Calculated properties

With transition-state theory with Eckart tunneling on ωB97M-V//ωB97X-D3(BJ), we obtain for the gas-phase reaction Hf(N(CH3)2)3Cp + cyclo[CH2SiH2CH2SiH2] → Hf(CH2SiH2CH2SiH2(cyclo[CHCHCHCHCH]))(N(CH3)2)3 (second reactant: a molecular model of a carbosilane ring of two Si; surface modeled: a low-k organosilicate) (remark: not checked against measurements; another of the model's groups binds in the highest saddle, which may lie too low) a decadic logarithm of the reaction rate constant in cm³ per molecule per second at 100 °C in the high-pressure limit of -43.9, a decadic logarithm of the reaction rate constant in cm³ per molecule per second at 200 °C in the high-pressure limit of -37.9, a decadic logarithm of the reaction rate constant in cm³ per molecule per second at 300 °C in the high-pressure limit of -34.0 and a decadic logarithm of the reaction rate constant in cm³ per molecule per second at 400 °C in the high-pressure limit of -31.3.
With optB88-vdW//rev-vdW-DF2, we obtain for the step TaI* → Ta* + I* on the Si-terminated TaSi2(10-12) surface with a Si precoverage of 15.7 nm⁻² (1.53 nm² surface supercell) (remark: the same calculation in rev-vdW-DF2 missed its lab check on clean surfaces' barriers; the surface itself rearranges; counts from the reactant's rearranged layer; the top may be too high, as its layer is in a higher form than the reactant's; the layer is metastable) an E_TS(covered) − E_TS(clean), both relative to the gas phase of -0.86 eV.
Calculations on the MoOCl4 adsorbate on a tetragonal MoSi2(112) slab with Si termination and a pre-existing Si adlayer of 16.9 atoms/nm² (1.24 nm² surface supercell) with RPBE//rev-vdW-DF2 (remark: the same calculation in rev-vdW-DF2 missed its lab check on clean surfaces; the surface itself rearranges; the layer rearranges into a lower form than its reference; the layer has a lower arrangement that the search missed) yield an energy of adsorption (negative = exothermic) of -0.96 eV.
Calculations on atomic H adsorbed on Al/Sc-terminated Al3Sc(111) precovered with 2.5 acac per nm² (2.03 nm² cell, acac: acetylacetonate) with r2SCAN+rVV10//rev-vdW-DF2 (remark: the same calculation in rev-vdW-DF2 missed its lab check on clean surfaces) yield a formation energy E_f with respect to gaseous H2 of -0.36 eV.
With r2SCAN+rVV10, we obtain for the reaction SiH2Cl* → SiHCl* + H* (decomposition of an adsorbed fragment; the group's H moves to a surface Si atom that is three or more bonds from its site, and its Si atom bonds to a surface Si atom that is two bonds from its site) at the two atoms of one dimer (Ge-SiH2Cl and Ge-Cl) on clean Si(001)-(2×1) apart from the reaction site (surface cell area 2.36 nm²) (remark: other bonds change too; the reference surface relaxed to a lower form) a change in activation barrier due to zero-point energy of -0.07 eV.
Calculations on an O atom (bonded to 1 H at 0.96 Å, 1 Zn at 2.00 Å and 1 In at 2.29 Å; bonded to the added H; 6.0 Å into the amorphous InGaZn4O7 from the interface) at Sn on Zn's site with added H (charge +3; 6.2 Å into the amorphous InGaZn4O7 from the interface) in a stack of amorphous Al2O3 on amorphous InGaZn4O7 with HSE06 ΔSCF (remark: atoms' shifts narrowly missed their lab check; one small model of the interface; includes a wider rearrangement of the stack) yield an O 1s XPS peak shift toward higher binding energy from the average position inside the amorphous InGaZn4O7 before the defect is introduced of 2.71 eV.
With PBEsol ΔSCF on r2SCAN+rVV10 geometries, we obtain for a surface Zr atom (bonded to 6 O and H; 1.3 Å below the adsorbate-free surface's top heavy atom) beside intact adsorbed SiH2Cl2 on (-111)-oriented monoclinic ZrO2 after surface hydroxylation (4.5 × 10¹⁴ OH/cm² in bridging sites) (θ = 0.75 nm⁻²) (remark: its lab check passed, but had no case like this; at best metastable, as a reacted form is lower; a bond of the surface opens; less sure for a transition metal in a compound) a Zr 3d5/2 core-level shift with respect to the substrate line of 0.21 eV.
With HSE06 on r2SCAN geometries, we obtain for an O atom (bonded to 3 Ga; 3.53 Å from the defect) at interstitial H (charge -1; as H on metal; nearest metals Ga at 1.6 Å, Ga at 1.6 Å, Ga at 2.9 Å, Ga at 3.0 Å and Ga at 3.3 Å) in amorphous Ga-Zn oxide (Ga:Zn = 5:1) (remark: such values missed their lab check; a learned potential made the glass; usually not the lowest form at this charge) a ¹⁷O quadrupolar coupling constant C_Q of 5.00 MHz.
Calculations on an O atom (bonded to 1 Ga and 2 Zn; 3.50 Å from the defect) at an O vacancy holding one H (charge -1; as H on metal; the missing O was bonded to 1 In, 1 Ga and 1 Zn; nearest metals Ga at 1.8 Å, Zn at 2.1 Å, In at 2.6 Å, Zn at 3.0 Å and Ga at 3.2 Å) in amorphous phase of In-Ga-Zn-O with 1:2:1 cation stoichiometry with r2SCAN (remark: such values missed their lab check; a learned potential made the glass; it may ionize in a larger cell; metals trap two of the electrons, and in HSE06 such forms are almost never as stable as charge +1) yield a ¹⁷O quadrupolar coupling constant C_Q of 5.11 MHz and an EFG asymmetry parameter η of 0.07.
With CCSD(T)//ωB97X-D3(BJ), we obtain for gas-phase MoFCl5 fragmenting into MoFCl4 and atomic chlorine (remark: not checked against measurements; some of this molecule's thresholds have a large triples correction) a bond dissociation energy at 0 K of 1.33 eV.
With DD-PBE0 on HSE06 geometries, we obtain for Cl on C's site next to vanadium (V, which isn't a vacancy) on Si's site in 4H-SiC (P63mc) (4H polytype, charge 0, spin 1, on the quasi-cubic site of C and the quasi-cubic site of Si, about Cs symmetry, nucleus: Si with 4 C at 1.85 to 1.93 Å, 2.7 Å from the atom with the most spin) (remark: the isotropic part lacks core polarization) an isotropic part of the ²⁹Si hyperfine tensor of -17.6 MHz and an A_dip(²⁹Si) (A∥ = A_iso + 2A_dip) of -0.70 MHz.
With HSE06 on r2SCAN+rVV10 geometries, we obtain for perovskite BaZrO3 with 1 substitutional Y_Zr and 1 interstitial H in 8 formula units (most stable arrangement identified, P1 cell fully relaxed at 0 GPa) (remark: not checked against measurements) a calculated energy gap of 4.7 eV.